Calculated properties

Task: estimate the GGA-PBEsol result for HgMg3S2Se2 (Pmm2, no. 25).
Answer: average volume per atom 24.9 Å^3/atom

Q: What does rMS-RPBEl give for PbSiGe6 (I-4, no. 82) (remark: doubtful: it includes the strain energy of another functional's geometry)?
A: The ΔH_f is 0.11 eV/atom.

Q: What does PET-OMAD-S (machine-learned potential) give for Lu10CuAu (I4/mmm, no. 139) (-1.2% uniaxial strain along [001]) (remark: without LO-TO splitting)?
A: The highest-frequency Γ mode without LO–TO splitting is 112 1/cm.

Q: What does EV93 give for K2HgBr3Cl (Cm)?
A: The direction-averaged optical dielectric constant is 3.150 and the n_∞ (orientational average) is 1.775.

Q: What does GGA-PBEsol give for AuGe2 (C2/c, no. 15) (remark: doubtful)?
A: The theoretical density is 10.40 g cm⁻³.

Task: estimate the GGA-PBEsol result for SrCaSb (I4/mmm, no. 139).
Answer: elastic stiffness constant C44 22.08 GPa, VRH Poisson's ratio 0.204, aggregate compressional wave velocity V_P 4.072 km s⁻¹, transverse wave speed c_T in a polycrystalline solid 2.482 km s⁻¹ and Debye temperature derived from elastic moduli 253.3 K

Q: What does SG4 give for Nb2Co2NiAl (P2/m)?
A: The calculated band gap is 0.00 eV.

Task: estimate the MACE-MPA-0 (machine-learned potential) result for Cu6Te3Se (R3, no. 146).
Answer: average volume per atom 19.7 Å^3/atom